Simulation summary

When Al(Sn) in ScPdCuSn in F-43m (1/8 substitution) is calculated with DFT (PBEsol), the density of states within about 0.4 eV of the Fermi level is 0.393 states/eV per atom. When the (110) surface of CaLa4Zn5 in P4/mmm (7.8 Å thick film) is calculated with vdW-DF2, the density of states within about 0.2 eV of the Fermi level is 1.014 states/eV per atom. We ran r2SCAN+rVV10 on Ni substituting for As in AsOF in Cc (1 in 12) and found that its net spin moment of the cell is 3 μB and its largest spin moment on one atom is 1.971 μB. We ran DFT (r2SCAN) on the (0001) surface of Mn3Ni in P6_3/mmc (3.9 Å thick film) and found that its surface energy is 2.98 J/m2. When Li2TlAsSeS3 in Cm is calculated with SevenNet-0 (machine-learned potential) (remark: doubtful: it relaxed to a cell whose proportions differ from the given one's by over 8%), the transverse speed of sound in a polycrystal is 1.353 km/s and the elastic Debye temperature is 157.6 K. We ran r2SCAN+D4 on the (010) surface of CdGa4Bi4S in R3m (4.4 Å thick film) and found that its computed band gap is 1.09 eV. We ran DFT (PBEsol) on the (10-10) surface of La2Pd6Al in P-3m1 (5.0 Å thick film) and found that its work function is 3.74 eV. When TaMoSe4 in Pmma is calculated with DFT (r2SCAN), the density of states within about 0.4 eV of the Fermi level is 0.513 states/eV per atom. When Cs2NbClI5 in I4mm is calculated with hybrid DFT (HSE06), the density of states within about 0.4 eV of the Fermi level is 0.336 states/eV per atom. When La(Y) (15-fold site) in Y5Sn3 in P6_3/mcm (1/20 substitution) is calculated with PET-OMat-S (machine-learned potential), the substitution energy is 0.22 eV. When a (010) surface slab of TiVO4 (~8 Å thick ({100} of the parent tetragonal lattice), outermost O replaced by S) is calculated with DFT (r2SCAN), the electron affinity is 4.88 eV. When Ru substituting for In in Ni3In in P63/mmc (1 in 6) is calculated with hybrid DFT (HSE06) (remark: doubtful: the cells may be in different spin or electronic states, so their differences needn't come from the stated change), the density of states within about 0.4 eV of the Fermi level is 0.273 states/eV per atom, the spin polarisation near the Fermi level is -14.90 %, the net spin moment of the cell is 15.59 μB and the largest spin moment on one atom is 1.935 μB.